Computed values

crystal & symmetry & case & functional & remark & ionization potential [eV] \\
\hline
RuNbO4 & P-421m & (100) surface, 9.6 Å film & HISS & - & 7.12 \\
(100) Cl$_4$Cs$_2$Mg surface & I4/mmm & 10.1 Å thick film & DFT (PBEsol) & - & 5.70 \\
(001) BaN$_3$W surface & C2/m & 12.4 Å thick film & DFT (PBEsol) & - & 3.43 \\
scandium bromide & - & Se replacing Br in a sheet, 16.7% Se doping & DFT (PBEsol) & doubtful & 6.57 \\